Simulation summary

When Ag2SiF6 [C2/m] is calculated with r2SCAN+rVV10, the ΔH_f is -2.5 eV atom⁻¹.

When Mo₂SeS₃ [P2₁/m] is calculated with r2SCAN+rVV10, the calculated smallest valence-to-conduction band separation at the same k-point is 1.55 eV.

When a (140)-oriented surface of TaMnSi [P6̄2m] is calculated with DFT (r2SCAN), the surface formation energy is 2.4 J m-2.

We ran the study of a defect (r2SCAN+rVV10, against HSE06's band edges, with one trapped carrier's self-interaction removed) on the point defect Si_As in Ga₃AsTe₂Se [Cm] and found that its formation energy of the defect with the Fermi level at mid-gap, under growth conditions that favour it is 0.80 eV.